Calculated properties

RuOsTe₄ (P2/m)
functional: LC-ωPBE
calculated widest gap near the Fermi level: 5.174 eV
calculated gap between filled and empty levels: 5.174 eV

SnSi₅Ge₆ (P2), neutral Si interstitial (Siᵢ), 24-atom cell, from the pure elements
functional: DFT-LDA
remark: doubtful: it includes the strain energy of another functional's geometry
formation energy: 3.13 eV

(100) ordered Ga₀.₂Al₀.₈N surface (I4̄), 10.4 Å film
functional: HSE06 hybrid DFT
calculated smallest direct gap: 1.972 eV

(001) pseudobrookite-type Sc₂TiO₅ surface, 20.0 Å film
functional: HSE06 hybrid DFT
mean distance to the nearest neighbour: 1.945 Å
distance between the film's outermost nuclei: 18.19 Å
shortest distance between two atoms: 1.733 Å

Ga₅Al₃P₅As₃ (Pm)
functional: r2SCAN meta-GGA
lattice constant a: 7.938 Å
lattice constant b: 3.914 Å
lattice constant c: 11.13 Å

(110) TaRhCuGa surface (F4̄3m), 10.8 Å film
functional: r2SCAN+SOC
remark: doubtful: it includes the strain energy of another functional's geometry
surface energy: 1.96 J/m²

Sb₂AsS₂ (C2/m), two-dimensional crystal, 2 layers
functional: SCAN+rVV10
ionization energy: 4.61 eV

(101̄0) ScV₂B₆ surface (P6/mmm), 18.1 Å film
functional: r2SCAN+D3(BJ)-ATM
work function: 5.49 eV

Ba₂ScO₄ (I4/mmm)
functional: GGA-PBEsol
remark: without LO-TO splitting
highest zone-center phonon: 520 cm⁻¹

Hf6In5Sb (Cmmm), (010) surface, 6.6 Å film
functional: mBEEF
work function: 4.10 eV

Mg₂V₂O₇ (magnesium pyrovanadate) (C2/m), neutral O vacancy (Vac(O)) (4-fold site), 33-atom cell, from the pure elements
functional: HSE06 hybrid DFT
formation energy: 3.41 eV

(010) PtGeTe surface (Pca2₁), 6.3 Å film
functional: r2SCAN+rVV10
electron affinity: 4.67 eV

pyrite-type iridium(IV) oxide, H incorporated on the O sublattice (H(O)), 1 in 16
functional: HSE06 hybrid DFT
remark: doubtful: it includes the strain energy of another functional's geometry
substitution energy: 2.35 eV

Ti2Mo6CN3 (C2), neutral Mo-on-Ti antisite, 36-atom cell, from the pure elements
functional: r2SCAN meta-GGA
formation energy: 1.47 eV

Y₆PtIn₂ (P6̄2m)
functional: vdW-DF2
density of states within about 0.4 eV of the Fermi level: 1.418 states/eV per atom

(101) Zr₃NbCu₂ surface (P4/mmm), 9.3 Å film
functional: WC
density of states within about 0.2 eV of the Fermi level: 1.273 states/eV per atom

PdFeCl₄ (I4̄)
functional: HSE06 hybrid DFT
remark: doubtful: the result may owe much to the strain of another method's geometry
calculated widest gap near the Fermi level: 1.377 eV
calculated gap between filled and empty levels: 1.377 eV

CaZn2GaAl, (100) film, about 10 Å thick ({100} on the underlying tetragonal axes), with Sn for the outermost Al
functional: DFT-LDA
calculated band gap: 0.00 eV

CuRhSiS₄ (Imma), Pb incorporated on the Rh sublattice (Pb(Rh)), 1 in 4
functional: HSE06 hybrid DFT
remark: doubtful: it includes the strain energy of another functional's geometry
substitution energy: 3.55 eV

PtTa₂S₂Se₄, P incorporated on the Se sublattice (P(Se)) (3-fold site) in a sheet, 25% P
functional: r2SCAN meta-GGA
lattice constant a: 3.277 Å
lattice constant b: 18.76 Å
height between the outermost atoms: 3.580 Å
mean distance from the doped site to its 3 nearest neighbours: 2.513 Å
change in area per atom: -3.016 %

Ca₅As₄P₄ (C2/m)
functional: r2SCAN-L
calculated smallest direct gap: 1.264 eV

HfVMn₄ (F4̄3m), Y incorporated on the Hf sublattice (Y(Hf)), 1 in 4
functional: GGA-PBEsol
lattice constant a: 6.734 Å
mean distance from the doped site to its 16 nearest neighbours: 2.865 Å
change in volume per atom: 1.606 %

(101̄0) Y₃Sb₂S surface (P3̄m1), 14.4 Å film
functional: r2SCAN+rVV10
work function: 3.47 eV

ScRhAu₂ (P4/mmm), Hf incorporated on the Sc sublattice (Hf(Sc)), 1 in 8
functional: r2SCAN meta-GGA
lattice constant a: 3.982 Å
lattice constant c: 4.192 Å
mean distance from the doped site to its 12 nearest neighbours: 2.860 Å
change in volume per atom: 0.446 %

La₆In₂O (Fm3̄m), neutral La-on-In antisite defect (La(In)), 36-atom cell
functional: MS1
density of states within about 0.4 eV of the Fermi level: 1.094 states/eV per atom

In₅Ga₂Sb₇ (I4̄m2), S incorporated on the Sb sublattice (S(Sb)) (site 3 of 4), 1 in 14
functional: GGA-PBEsol
calculated gap between filled and empty levels: 0.000 eV

(100) ZrNbN surface (P4/nmm), 8.2 Å film
functional: HSE06 hybrid DFT
remark: doubtful: it includes the strain energy of another functional's geometry
surface energy: 2.45 J/m²

(110) ordered Sr₀.₅Ca₂.₅Zn₂ surface (P4/mmm), 5.2 Å film
functional: GGA-PBEsol
remark: doubtful
density of states within about 0.2 eV of the Fermi level: 0.847 states/eV per atom

2H-stannic sulfide, Si incorporated on the Sn sublattice (Si(Sn)), 16.7% Si
functional: DFT-LDA
calculated widest gap near the Fermi level: 0.893 eV
calculated gap between filled and empty levels: 0.893 eV
experimental value: undoped SnS2 (berndtite, P-3m1): band gap = 2.1 eV

(010) Sc₂V₂O₇ surface (C2/m), 13.3 Å film
functional: GGA-PBEsol
largest spin moment on one atom: 0.775 μB

La₄YCu₅ (P4/mmm)
functional: HSE06 hybrid DFT
remark: doubtful: it includes the strain energy of another functional's geometry
formation energy: -0.16 eV per atom

(112̄0) Ba₂MgSn₆ surface (P3̄m1), 6.9 Å film
functional: HSE06 hybrid DFT
remark: doubtful: it includes the strain energy of another functional's geometry
surface energy: 0.53 J/m²